Calculated properties

Calculations on N on O's site in amorphous InGaZnO4 (cooled at 270 K/ps) (at an O site originally bonded to Ga at 1.84 Å, Zn at 1.98 Å, Zn at 2.15 Å, In at 2.20 Å) with DD-PBE0 (remark: a learned potential made the glass; not checked against measurements, and a related check on crystals missed; one site in one model) yield a transition level below conduction band (+1/-1) of 1.60 eV and a transition level above valence band (+1/-1) of 1.91 eV.